Q: What does LAK on r2SCAN geometries give for an O atom (bonded to 2 In and 1 Ga; 1.96 Å from the defect) at an O vacancy (charge +2; the missing O was bonded to 1 In and 2 Ga; nearest metals Ga at 1.8 Å, Ga at 2.2 Å, In at 2.7 Å, Ga at 3.5 Å and Ga at 3.5 Å) in amorphous In-Ga oxide (In:Ga = 1:2) (remark: such values missed their lab check; a learned potential made the glass; includes a lasting rearrangement of the glass)?
A: The ¹⁷O quadrupole coupling constant (C_Q) is 5.16 MHz.

Task: estimate the LAK on r2SCAN geometries result for an O atom (bonded to 2 Ga and 1 Zn; 1.59 Å from the defect) at interstitial H (charge +1; as a hydroxyl; nearest metals Zn at 2.2 Å, Zn at 2.4 Å, Zn at 2.5 Å, Ga at 2.7 Å and Zn at 2.9 Å) in amorphous Ga-Zn oxide (Ga:Zn = 2:1) (remark: such values missed their lab check; a learned potential made the glass).
Answer: ¹⁷O quadrupole coupling constant (C_Q) 3.27 MHz